{"compound": "tetragonal ordered Sn₀.₂₅Si₀.₂₅Ge₀.₅", "space_group": "P4̄m2, #115", "system": "+3.6% [001] uniaxial strain, lateral dimensions fixed", "method": "GFN1-xTB (tight binding)", "lowest zone-center optical phonon frequency (negative if imaginary) [cm-1]": 37.43}
{"compound": "tetragonal Zn₃SSe₂", "space_group": "I4̄m2, #119", "system": "uniaxial strain ∥ [001]: -1%", "method": "Stillinger-Weber (force field)", "lowest zone-center optical phonon frequency (negative if imaginary) [cm-1]": 93.81}
{"compound": "cubic ordered Al₀.₂₅Ga₀.₇₅P", "space_group": "P4̄3m, #215", "system": "biaxially strained by +1.5% in the (001) plane", "method": "DFT (PBEsol)", "lowest zone-center optical phonon frequency (negative if imaginary) [cm-1]": 97.03}
{"compound": "rhombohedral ordered HgSe₀.₅Te₀.₅", "space_group": "R3m, #160", "method": "DFT (PBE)", "lowest zone-center optical phonon frequency (negative if imaginary) [cm-1]": 19.21}
{"compound": "tetragonal ordered Ba₀.₅Sr₀.₅F₂", "space_group": "P4/mmm, #123", "method": "PET-MAD-S 1.6 (machine-learned potential)", "lowest zone-center optical phonon frequency (negative if imaginary) [cm-1]": 111.2}
{"compound": "GaSe (gallium selenide)", "system": "nanosheet, uniaxial strain of -3% in the sheet plane, transverse to the shortest primitive vector", "method": "DFT (PBE)", "lowest zone-center optical phonon frequency (negative if imaginary) [cm-1]": 53.55}
{"compound": "tetragonal NaAs", "space_group": "P4/mmm, #123", "method": "SevenNet-l3i5 (machine-learned potential)", "lowest zone-center optical phonon frequency (negative if imaginary) [cm-1]": 131.0}
{"compound": "trigonal K₃NaSe₂O₈", "system": "uniaxial strain ∥ [11̄00]: +1.5%", "method": "r2SCAN meta-GGA", "lowest zone-center optical phonon frequency (negative if imaginary) [cm-1]": 35.06, "average electronic part of the relative permittivity": 2.420, "zero-frequency electronic refractive index (directional average)": 1.556}
{"compound": "monoclinic ordered PbGe₀.₅Si₂.₅", "space_group": "Cm, #8", "method": "PET-OMat-S (machine-learned potential)", "lowest zone-center optical phonon frequency (negative if imaginary) [cm-1]": 39.60}
{"compound": "Ag2CuAl", "space_group": "P4/mmm", "system": "at 16 GPa", "method": "EAM (force field)", "lowest zone-center optical phonon frequency (negative if imaginary) [cm-1]": 128.6}
{"compound": "trigonal ordered Ge₀.₆₂₅Si₀.₃₇₅", "space_group": "P3m1, #156", "method": "DFT (PBEsol)", "lowest zone-center optical phonon frequency (negative if imaginary) [cm-1]": 52.19}
{"compound": "hexagonal Na₅LiTe₆", "space_group": "P6̄2m, #189", "method": "PET-OMat-S (machine-learned potential)", "lowest zone-center optical phonon frequency (negative if imaginary) [cm-1]": 11.48}
{"compound": "tetragonal Ta₃VO₁₀", "space_group": "P4̄, #81", "method": "PET-MAD-S 1.6 (machine-learned potential)", "lowest zone-center optical phonon frequency (negative if imaginary) [cm-1]": 56.47}
{"compound": "monoclinic LaTi₂ScO₆", "space_group": "Cm, #8", "method": "SevenNet-l3i5 (machine-learned potential)", "lowest zone-center optical phonon frequency (negative if imaginary) [cm-1]": -80.69}
{"compound": "tetragonal Sr₂TiSnO₆", "space_group": "P4/mmm, #123", "system": "pressurized to 9 GPa", "method": "rigid-ion Morse (force field)", "lowest zone-center optical phonon frequency (negative if imaginary) [cm-1]": -57.89}
{"compound": "ReO3-type tungsten(VI) oxide", "system": "biaxially strained by +2.4% in the (001) plane", "method": "PET-OMat-S (machine-learned potential)", "lowest zone-center optical phonon frequency (negative if imaginary) [cm-1]": -197.8}
{"compound": "defect chalcopyrite CdAl₂Te₄", "space_group": "I4̄, #82", "method": "DFT (PBE)", "lowest zone-center optical phonon frequency (negative if imaginary) [cm-1]": 50.92, "average electronic part of the relative permittivity": 7.987, "zero-frequency electronic refractive index (directional average)": 2.826}
{"compound": "WMo", "space_group": "Cmmm", "system": "+1.5% biaxial strain in the (010) plane", "method": "PET-OMAD-S (machine-learned potential)", "lowest zone-center optical phonon frequency (negative if imaginary) [cm-1]": 139.2}
{"compound": "Al2CS", "space_group": "R3m", "method": "PET-OMAD-S (machine-learned potential)", "lowest zone-center optical phonon frequency (negative if imaginary) [cm-1]": 148.2}
{"compound": "rhombohedral InAlO₃", "space_group": "R32, #155", "method": "DFT (PBE)", "lowest zone-center optical phonon frequency (negative if imaginary) [cm-1]": 142.9, "average electronic part of the relative permittivity": 4.165, "zero-frequency electronic refractive index (directional average)": 2.041, "birefringence (n_e − n_o)": -0.076}
{"compound": "HfSn2SiO8", "space_group": "C2/m", "method": "SevenNet-0+D3(BJ) (machine-learned potential)", "lowest zone-center optical phonon frequency (negative if imaginary) [cm-1]": 96.06}
{"compound": "WS₂ (tungsten disulfide)", "system": "nanosheet, in-plane ε_xx = ε_yy = -2%", "method": "Stillinger-Weber (force field)", "lowest zone-center optical phonon frequency (negative if imaginary) [cm-1]": 278.0}
{"compound": "rhombohedral In₄NP₂As", "space_group": "R3m, #160", "method": "PET-MAD-S 1.6 (machine-learned potential)", "lowest zone-center optical phonon frequency (negative if imaginary) [cm-1]": 37.47}
{"compound": "rhombohedral ordered Ga₀.₅Al₀.₅Sb", "space_group": "R3m, #160", "method": "DFT (PBE)", "lowest zone-center optical phonon frequency (negative if imaginary) [cm-1]": 47.40}